Computed values

| formula | case | method | remark | log10(R_W(110)/R_Si3N4) for uptake at 250 °C | log10(R_W(110)/R_Si3N4) for uptake at 400 °C | log10(R_W(110)/R_Si3N4) for uptake at 550 °C |
|---|---|---|---|---|---|---|
| bare W(110) versus amorphous Si3N4 with 4.3 NH2 and 4.3 NH per nm² | initial uptake of MoF6 with no inhibitor, precursor at 10 Pa | transition-state theory on r²SCAN+rVV10 (no better than guessing on published processes) | this method missed its lab check on sticking probabilities; first steps on ideal surfaces, not a film's selectivity; one patch of a glass that a learned potential made; the slab has a lower form; this approach missed its lab check on selectivity; uptake on W(110) may be too high | 0.2 | 1.0 | 1.7 |